Calculated properties

We ran PBEsol on ordered Sc₀.₂₅In₀.₂₅Al₀.₅N (space group P-4m2) and found that its formation enthalpy is -1.10 eV/atom.

We ran r2SCAN on La3Ge (space group Pm-3m) and found that its electronic density of states near the Fermi level (within about 0.2 eV) is 1.197 states/eV per atom, its direction-averaged Drude plasma frequency is 4.741 eV and its orientationally averaged ρλ figure of merit is 9.954 10⁻¹⁶ Ω m².